DFT results

When Ga substituting for Al (6-fold site) in Ca3Mg2Al7 [C2/m] (1 in 21) is calculated with r²SCAN, the D(E) averaged from about 0.4 eV below to about 0.4 eV above EF is 0.391 states/eV per atom.
When Ba3Sn2O7 [#10] is calculated with r²SCAN, the unit-cell parameter a is 4.161 Å, the lattice constant b is 4.073 Å and the lattice parameter c is 11.35 Å.
We ran r2SCAN+SOC on an As substitutional on Ge in SnCoGe [#216] (1 in 8) and found that its D(E) averaged from about 0.4 eV below to about 0.4 eV above EF is 0.509 states/eV per atom.
We ran r²SCAN on a Pb substitutional on Pt in TiWCoPt [#47] (1 in 8) and found that its substitution energy is 2.79 eV.